Simulation summary

We ran HSE06 (relaxed in HSE06) on oxygen interstitial (O_i) in low-density amorphous InGaZnO₄, density 4.75 g/cc (at a site where it rests at charge 0 as a peroxide ion, with O bonded to Zn at 2.01 Å, In at 2.25 Å, and O bonded to Ga at 1.90 Å, In at 2.27 Å) (remark: a learned potential made the glass; not checked against measurements, and a related check on crystals missed; one site in one model; includes a lasting rearrangement of the glass; a lower form of another sort isn't counted) and found that its correlation energy U is -0.83 eV.